Simulation summary

r2SCAN+rVV10 gives the band of the rock of CH3 bonded to C (mixed with the rock of CH3 bonded to N; the higher in wavenumber of 2 such; one mode per cell) at the reacting site before the step O-H* + (O)2Hf(NEtMe)2* → (O)3Hf(NEtMe)* + HNEtMe (earlier: Hf(NEtMe)4 binds at O-H and loses NEtMe as HNEtMe, then the grafted group loses NEtMe as HNEtMe to another O-H) on OH-terminated amorphous SiO₂ (4.1 OH nm⁻²) (1.5 nm² cell) (remark: not checked against measurements; one small patch, and a learned potential made the glass) an infrared intensity I_⊥ (per cell, field perpendicular to the surface plane) of 0.1 km/mol.